DFT results

wurtzite gallium mononitride (P63mc) by r2SCAN, of the electrons alone, at long wavelengths => birefringence δ 0.031, refractive index (RI) 2.324; vs measured: refractive index = 2.4 (wurtzite, at 555 nm, 300 K)
monoclinic AgV3O8 (P21/m) by r2SCAN+D4 => heat of formation -2.3 eV/atom
rhombohedral ZrSiO3 (R-3) by perturbation theory (r2SCAN+U) => high-frequency dielectric constant used as input to AMSET 5.3
Heusler Ni2TiAl by DFT (r2SCAN) => Allen-Dynes logarithmic average frequency ωln calculated with the r2SCAN functional 14.1 meV, clean-limit London penetration depth (r2SCAN) 58 nm, clean-limit coherence length (r2SCAN) 101 nm, Fermi-surface variation of the superconducting energy gap Δ calculated with r2SCAN 57 %, electron–phonon coupling constant times mean square phonon energy in r2SCAN 184 meV²
defect chalcopyrite CdGa2Te4 (I-4), bands: r2scan, direction: fastest, kelvin: 300, field: 20, length: 50 by Monte Carlo on r2SCAN's valleys => peak drift velocity vp of electrons 0.44 10⁷ cm/s, field strength at which the electron drift velocity rises to 90% of its maximum 40 kV/cm, relative decrease in electron velocity between the peak-velocity field and twice that field 11 %, drift velocity of electrons in an electric field of 20 kV/cm 0.288 10⁷ cm/s, average carrier energy for electrons under a 20 kV/cm applied field 0.070 eV, electron v_avg from x = 0 to 50 nm under an applied field of 20 kV/cm 0.27 10⁷ cm/s
cubic stannous telluride by r2SCAN with spin-orbit coupling => E_inv (r2SCAN, negative for inverted bands) -0.17 eV
Aurivillius-phase barium bismuth tantalate (I4/mmm) by DD-r2SCANH with spin-orbit coupling => calculated band gap Eg 3.7 eV
tetragonal ZnIn2SnSb4 (I-42m), (1 0 1) surface plane by DFT (r2SCAN) => surface formation energy 0.6 J m-2
BeZnGe2As4 (I-4) by ensemble Monte Carlo (on r2SCAN's valleys corrected by HSE06) => relative decrease in electron velocity between the peak-velocity field and twice that field 8 %, peak drift velocity vp of electrons 0.867 10⁷ cm/s, field strength at which the electron drift velocity rises to 90% of its maximum 8.7 kV/cm, μe along the field (Monte Carlo) 1500 cm²/Vs, average carrier energy for electrons under a 100 kV/cm applied field 0.299 eV, electron v_avg from x = 0 to 50 nm under an applied field of 100 kV/cm 1.14 10⁷ cm/s
rhombohedral Hf2CN (R-3m) by phonons alone in r2SCAN, at 300 K => r2SCAN electron mean free path at 300 K 9.9 nm
NbTcAl (Amm2) by DFT (r2SCAN) => heat of formation -0.3 eV/atom
orthorhombic HoPtSi (Pnma) by phonons alone in PBEsol, at 300 K => electron mean free path at 300 K 5.7 nm
rhombohedral BiInTe2 (R-3m), temperature: 300 by Boltzmann equation in r2SCAN => mean relative phonon linewidth at 300 K (r2SCAN) 4.7 %, relative coherence contribution to the lattice thermal conductivity at 300 K (r2SCAN) 14.35 %
La3Fe (Pnma) by DFT (r2SCAN) => average volume per atom 31 Å3/atom
monoclinic Ba4SiBr4 (C2/m) by G₀W₀@r2SCAN (with r2SCAN's spin-orbit coupling added) => calculated minimum direct band gap (G0W0+SOC) 1.48 eV, calculated energy of the minimum direct gap above Eg in G₀W₀ with SO coupling 0.04 eV
orthorhombic CaOs2Al10 (Cmcm) by DFT (r2SCAN) => average volume per atom 16 Å3/atom
NiZn3 (I4/mmm) by DFT-PBEsol => electrical resistivity of a square nanowire 8 nm wide at 300 K 19.0 micro-ohm cm
rhombohedral K4BeP2 (R-3m) by r2SCAN+rVV10 => heat of formation -0.5 eV/atom
Hf3Zn5 (Cmmm) by r2SCAN+rVV10 => net spin moment 0.0 Bohr magnetons per atom
monoclinic Sn2SiS6 (C2/c) by r2SCAN's bands fitted to HSE06's (with spin-orbit coupling) => SOC-included HSE06 gap of the input bands 2.74 eV
orthorhombic LiSc2Pt2 (Immm) by the Boltzmann equation for a metal (r2SCAN, scaled by Ziman's formula, with PBEsol's spin-orbit correction) => phonon-limited resistivity at 77 K from the Ziman formula (r2SCAN, including any spin-orbit correction) 5.16 micro-ohm cm
trigonal Ta4FeGa (P3m1) by r2SCAN, for the best-conducting or the mean polarisation (remark: above a zero of ε1 at 0.12 eV that is too damped to count) => lowest plasmon energy (best-conducting or mean polarization) 20.50 eV
tetragonal Pd2NbAl (P4/mmm) by DFT (r2SCAN) => spin polarization P of the electric current (P < 0 for minority spin) 0.00 %, minimum plasma frequency over all directions 4.95 eV, max. eigenvalue of the ωp tensor 6.35 eV, resistivity × mean free path (ρλ) 9.1 10⁻¹⁶ Ω m², ρλ figure of merit along the optimum axis 7.7 10⁻¹⁶ Ω m², ρλ along the worst axis 14.2 10⁻¹⁶ Ω m²
Cs3ErTe3 (C2/m) by PBEsol, with the gap widened to HSE06's (remark: 4f levels left out) => high-frequency dielectric constant with the band gap corrected to the HSE06 value 3.6, ε_static (Eg widened to the HSE06 value) 7.6